Simulation summary

Task: estimate the Tersoff (force field) result for OZn (-1.6% strain applied along the [1$\bar{1}$00] axis).
Answer: energy relative to the unstrained cell 1.051 meV/atom and uniaxial stress, positive in tension -0.930 GPa

Task: estimate the GGA-PBEsol result for Cd$_2$SeTe (P$\bar{4}$m2).
Answer: energy of formation -0.46 eV/atom

Q: What does PBE+U give for Lu2Fe2O5 (Pbam)?
A: The largest spin moment on one atom is 3.690 μB.

Task: estimate the MACE-MPA-0 (machine-learned potential) result for Hf3Si3N8 (Imm2).
Answer: volume 11.8 Å³/atom